Calculated properties

## Ti2FeCo3GaGe [R3m], (11-20) surface
r2SCAN meta-GGA results
surface energy: 2.16 J m-2

## hexagonal LaCo3Pt2(21-30) surface [P6/mmm, hexagonal]
r2SCAN meta-GGA results
surface energy: 1.52 J m-2

## In3SbSe3 [Pm], (001) surface
r²SCAN+rVV10 results
remark: may be polar
surface energy: 0.46 J m-2

## zinc-blende gallium monoarsenide(100) surface
r2SCAN meta-GGA results
surface energy: 0.97 J m-2
measured: GaAs (zinc-blende, F-43m): surface energy = 0.86 J/m² ((110) face)